First-principles data

compound; symmetry; functional; remark; result
Cu5AuGe; Cmmm; r2SCAN; -; "reflectance (450 nm) 52 %; reflectance (550 nm) 65 %; reflectance (633 nm) 70 %; reflectance (650 nm) 71 %"
As₇Ni₁₂Tb₂; #174; r2SCAN; -; "states at the Fermi level per eV per atom of its element (Tb 5d) 0.47; states at the Fermi level per eV per atom of its element (Ni 3d) 0.59; states at the Fermi level per eV per atom of its element (As 4s) 0.023; states at the Fermi level per eV per atom of its element (As 4p) 0.29"
TiRh3; Pm-3m; r2SCAN; -; "wavelength (dip in reflectance) 510 nm; reflectance (dip in reflectance) 63 %"
NpSe₄Tl₄; #12; r2SCAN+rVV10; -; site moments (Np) 3.06 μB
As₂SiTe₄; #166; HSE06; -; computed band gap with spin-orbit coupling 0.00 eV
Cu3SbS3; P21/c; r2SCAN; -; "mean Bader charge (Cu) 0.48 e; mean Bader charge (Sb) 1.18 e; mean Bader charge (S) -0.88 e"
Ag₂InRh; #123; r2SCAN; -; "permittivity at 633 nm (ε1) -2.1; permittivity at 633 nm (ε2) 15"
TbY4N5; I4/mmm; HSE06; 4f levels left out; computed least direct gap 1.13 eV
Co₃Ga₂MnV₂; #224; r2SCAN; -; "field gradient's asymmetry (Co) 0.00; quadrupole coupling size (Co) 13.4 MHz; highest NQR line (Co) 2.88 MHz; field gradient Vzz (Ga) -1.91 ×10²¹ V/m²; field gradient's asymmetry (Ga) 0.00; quadrupole coupling size (Ga) 7.88 MHz"
La3PSe6; Cmc21; r2SCAN+rVV10; -; "nearest neighbours (P–Se) 2.29 Å; nearest neighbours (La–Se) 2.93 Å"
GaHSe; #8; r2SCAN+rVV10; -; "mean Bader charge (Ga) 0.73 e; mean Bader charge (H) -0.01 e; mean Bader charge (Se) -0.73 e"
CaCuLaSSe₂; #63; HSE06; -; "computed least direct gap 2.20 eV; computed band gap with spin-orbit coupling 1.84 eV"
ordered Zn₂Ga₀.₅Al₂.₅; #12; r2SCAN; -; "reflectance (450 nm) 92 %; reflectance (550 nm) 92 %; reflectance (633 nm) 91 %; reflectance (650 nm) 91 %"
CoMnSn; #59; r2SCAN; -; "field gradient Vzz (Mn) 7.95 ×10²¹ V/m²; field gradient's asymmetry (Mn) 0.16; quadrupole coupling size (Mn) 63.4 MHz; highest NQR line (Mn) 18.9 MHz"
Ge₃SeTe₄Y₈; #166; r2SCAN+rVV10; -; "states at the Fermi level per eV per atom of its element (Y 4d) 0.43; states at the Fermi level per eV per atom of its element (Ge 4s) 0.002; states at the Fermi level per eV per atom of its element (Ge 4p) 0.081; states at the Fermi level per eV per atom of its element (Te 5s) 0.002; states at the Fermi level per eV per atom of its element (Te 5p) 0.060; states at the Fermi level per eV per atom of its element (Se 4p) 0.037"
C₂Nb₄SSb; #187; r2SCAN; -; resistivity times mean free path along worst axis 16.5 ×10⁻¹⁶ Ω m²
cobaltous sulfide; #129; r2SCAN+rVV10; -; net magnetic moment 0.00 μB/atom
NaUGeO5; C2/c; r2SCAN+U; -; mean electron effective mass 3.80 m_e
Mn5(AsO4)3Cl; P63/m; r2SCAN+U; -; "mean Bader basin volume (Mn) 10.5 Å³; mean Bader basin volume (As) 7.6 Å³; mean Bader basin volume (O) 13.7 Å³; mean Bader basin volume (Cl) 25.1 Å³"
BiGe₂Sc₆Te₃; #12; r2SCAN; -; "plasma frequency 2.70 eV; rms Fermi velocity 5.23 ×10⁵ m/s; resistivity times mean free path 36.1 ×10⁻¹⁶ Ω m²; lowest plasma frequency 2.42 eV; highest plasma frequency 2.97 eV; resistivity times mean free path along best axis 30.7 ×10⁻¹⁶ Ω m²"
Ni₂SbSe₂; #194; r2SCAN+rVV10; -; "electrons per atom (filled shells, Ni 3d) 8.8; band centre from the Fermi level (filled shells, Ni 3d) -2.19 eV; electrons per atom (filled shells, Sb 5s) 1.7; band centre from the Fermi level (filled shells, Sb 5s) -10.02 eV; electrons per atom (filled shells, Sb 5p) 3.3; band centre from the Fermi level (filled shells, Sb 5p) -4.34 eV"
TiTaB4; Immm; r2SCAN; -; "mean Bader basin volume (Ti) 8.3 Å³; mean Bader basin volume (Ta) 11.3 Å³; mean Bader basin volume (B) 8.3 Å³"
K2Rh3S4; Fmmm; r2SCAN; -; computed band gap 0.20 eV
Cl₆Ga₂Np; #136; r2SCAN+U; -; "computed least direct gap 1.27 eV; computed band gap with spin-orbit coupling 1.24 eV"